Q: What does WC give for the (010) facet of AlAsGa2Se3 in Cm, no. 8 (7.7 Å thick layer) (remark: doubtful: it includes the strain energy of another functional's geometry)?
A: The surface energy per unit area is 0.40 J/m^2.

Q: What does r2SCAN meta-GGA give for neutral V_Ir in intermetallic SrHfIr2Al in I-4m2, no. 119 (calculated in a cell of 25 atoms)?
A: The D(E) averaged from about 0.4 eV below to about 0.4 eV above EF is 0.523 states/eV per atom.

Q: What does MS-B86bl give for zirconium selenide (Zr2Se) in P63/mmc, no. 194?
A: The D(E) averaged from about 0.4 eV below to about 0.4 eV above EF is 0.576 states/eV per atom.

Task: estimate the r²SCAN+D3(BJ) result for the (110) facet of silver astatide (AgAt) in F-43m, no. 216 (11.7 Å thick layer).
Answer: surface energy per unit area 0.17 J/m^2

Q: What does HSE06 hybrid DFT give for the (10-10) facet of hafnium molybdenum arsenide (HfMoAs) in P-62m, no. 189 (6.1 Å thick layer)?
A: The electron work function is 3.95 eV.

Q: What does HISS give for hafnium tantalum gallium silicide (Hf2Ta2GaSi) in C2, no. 5?
A: The theoretical energy band gap is 0.00 eV.

Q: What does r2SCAN meta-GGA give for neutral V_Mo (next to 5 S and 1 Te) in a sheet of ordered MoS1.25Se0.5Te0.25 (calculated in a cell of 36 atoms)?
A: The thickness t measured between outermost atomic centres is 3.662 angstrom, the average outward breathing displacement of the defect's nearest neighbours is -0.020 angstrom and the largest displacement magnitude among host-lattice atoms is 0.523 angstrom.

Task: estimate the HSE06 hybrid DFT result for CdPb4STe4 in P-1, no. 2 (remark: doubtful: the k-points may have missed a band edge, or a crossing of bands).
Answer: theoretical largest gap near EF 0.997 eV and theoretical energy gap between occupied and unoccupied states 0.997 eV

Task: estimate the SCAN+rVV10 result for In_V (site 2 of 2) in tantalum vanadium tin sulfide (TaV2SnS8) in P2/m, no. 10 (site fraction 1/4).
Answer: D(E) averaged from about 0.4 eV below to about 0.4 eV above EF 0.294 states/eV per atom, spin polarisation near the Fermi level 74.03 %, cell spin magnetic moment 3.991 Bohr magnetons and max. atomic spin moment ms 1.677 Bohr magnetons

Task: estimate the HSE06 hybrid DFT result for neutral V_Mg in magnesium rhodium silicide (Mg2RhSi) in P63/mmc, no. 194 (calculated in a cell of 32 atoms) (remark: doubtful).
Answer: D(E) averaged from about 0.4 eV below to about 0.4 eV above EF 0.277 states/eV per atom

Q: What does r2SCAN meta-GGA give for V substituting for Cr in Cr2Rh in Fd-3m (1 in 16)?
A: The energy of substitution is -0.63 eV.

Task: estimate the r2SCAN meta-GGA result for strontium tungstate (SrWO4) in C2/c, no. 15.
Answer: a-axis length 7.681 angstrom, lattice parameter b 11.93 angstrom and c-axis lattice parameter 5.432 angstrom

Q: What does DFT (PBEsol) give for HfNb3Mo2N6 in P3m1?
A: The bulk modulus is 336 GPa.

Q: What does HSE06 hybrid DFT give for the (11-20) facet of intermetallic FeCo2Ni in R3m, no. 160 (6.2 Å thick layer) (remark: doubtful: the run may have ended in a false, metastable or unconverged electronic or spin state)?
A: The D(E) averaged from about 0.2 eV below to about 0.2 eV above EF is 0.184 states/eV per atom, the spin polarisation near the Fermi level is 25.37 % and the max. atomic spin moment ms is 3.319 Bohr magnetons.

Task: estimate the MACE-MPA-0 (machine-learned potential) result for neutral V_Ca in calcium lead telluride (CaPb2Te3) in P-3m1, no. 164 (24-site supercell, all Δμ = 0 relative to the elemental phases).
Answer: energy of formation 4.06 eV

Task: estimate the v2-sregTM result for the (010) facet of hafnium zirconium molybdenum carbide (HfZr2MoC4) in C2/m, no. 12 (6.4 Å thick layer).
Answer: D(E) averaged from about 0.2 eV below to about 0.2 eV above EF 0.366 states/eV per atom

Task: estimate the r²SCAN+rVV10 result for neutral V_Pd (site 6 of 7) in intermetallic Pt2Pd13 in P-1, no. 2 (Pd-rich limit, 30-atom supercell).
Answer: energy of formation 1.33 eV

Q: What does BEEF-vdW give for intermetallic FeCoPt4Ni3 in Cm, no. 8 (remark: doubtful: it includes the strain energy of another functional's geometry)?
A: The formation energy is -0.09 eV atom⁻¹.

Q: What does r2SCAN meta-GGA give for Lu_V (site 3 of 3) in pentavanadium octasulfide (V5S8) in C2/m, no. 12 (site fraction 1/10)?
A: The D(E) averaged from about 0.4 eV below to about 0.4 eV above EF is 0.405 states/eV per atom, the spin polarisation near the Fermi level is 95.83 %, the cell spin magnetic moment is 16 Bohr magnetons and the max. atomic spin moment ms is 1.984 Bohr magnetons.

Task: estimate the PET-OMat-S (machine-learned potential) result for the (100) facet of Ag2SeTe2 in C2/m, no. 12 (6.9 Å thick layer).
Answer: surface energy per unit area 0.34 J/m^2

Task: estimate the SCAN+rVV10 result for an isolated sheet of yttrium(III) iodide (YI3) in R-3, no. 148 (1L).
Answer: theoretical energy band gap 3.37 eV

Task: estimate the r2SCAN meta-GGA result for Y3Cu2In3 in P-62m.
Answer: a-axis length 7.460 angstrom, c-axis lattice parameter 3.803 angstrom, density 6.689 g/cm^3, mean distance to the closest neighbouring atom 2.910 angstrom and closest atom–atom distance 2.886 angstrom

Task: estimate the GAM result for the (111) facet of hafnium silicide (Hf3Si) in Pm-3m, no. 221 (7.3 Å thick layer).
Answer: electron work function 3.95 eV

Q: What does DFT-LDA give for BaTl2MoWO8 in R3m (remark: doubtful: it includes the strain energy of another functional's geometry)?
A: The mixing enthalpy with respect to R-3m BaTl2Mo2O8 and R-3m BaTl2W2O8 is 0.086 meV per atom.